We ran optB88-vdW on Ga3AlAs4 (space group P-4m2, no. 115) and found that its average volume per atom is 23.6 Å3/atom.
We ran PBEsol on PbGaAlSe4 (space group P4/nbm, no. 125) and found that its average volume per atom is 25.5 Å3/atom.
We ran OFR2 on AuGeSb (space group P213) and found that its average volume per atom is 21.7 Å3/atom.
When HgZn3Se3Te (space group P3m1, no. 156) is calculated with r2SCAN, the average volume per atom is 25.7 Å3/atom.
When Hf3ZrC2N2 (space group P-6m2, no. 187) is calculated with HSE06, the average volume per atom is 12.1 Å3/atom.
We ran HSE06 on Rh2AgGa3 (space group P4/mmm, no. 123) (remark: doubtful: it relaxed to a cell whose proportions differ from the given one's by over 8%) and found that its average volume per atom is 14.9 Å3/atom.
We ran SevenNet-0+D3(BJ) (machine-learned potential) on Al2PAs (space group P3m1) (+1.5% uniaxial strain along [0001]) and found that its average volume per atom is 21.6 Å3/atom.
When Sn2Si3 (space group Imm2, no. 44) is calculated with r2SCAN+SOC, the average volume per atom is 25.5 Å3/atom.